DFT results

| formula | system | theory | remark | result |
|---|---|---|---|---|
| ethylcyclopentadienyl (EtCp) adlayer on Mo(110) | periodic surface cell of 1.75 square nanometres | RPBE//rev-vdW-DF2 | not checked against measurements | mean formation energy per adsorbate (0.6 per nm², against CH4(g) and H2(g)) 6.84 eV; mean formation energy per adsorbate (1.1 per nm², against CH4(g) and H2(g)) 6.99 eV; mean formation energy per adsorbate (1.7 per nm², against CH4(g) and H2(g)) 7.04 eV; mean formation energy per adsorbate (2.3 per nm², against CH4(g) and H2(g)) 7.18 eV; mean formation energy per adsorbate (2.9 per nm², against CH4(g) and H2(g)) 7.44 eV; mean formation energy per adsorbate (3.4 per nm², against CH4(g) and H2(g)) 7.91 eV |
| adlayer of IrCp on Ir(211) | periodic surface cell of 1.82 square nanometres | rev-vdW-DF2 | not checked against measurements | mean formation energy per adsorbate (4.4 per nm², against Ir(s), CH4(g) and H2(g)) 5.09 eV |